Calculated properties

tetragonal Cu3CrAs2 (P-4m2) by r2SCAN meta-GGA → lowest zone-center optical phonon frequency (negative if imaginary) 60.76 1/cm
cubic CuGeSb (P213) by r2SCAN meta-GGA → unit cell dimension a 6.168 angstrom, ρ_calc 7.301 g/cm3, mean nearest-neighbor separation 2.534 angstrom
monoclinic InSCl (P21/m) by HSE06+D3 → lowest zone-center optical phonon frequency (negative if imaginary) 44.69 1/cm
trigonal AlGaBAs3 (P3m1) by GGA-PBEsol (remark: without LO-TO splitting) → maximum zone-center phonon frequency (no LO-TO splitting) 626 1/cm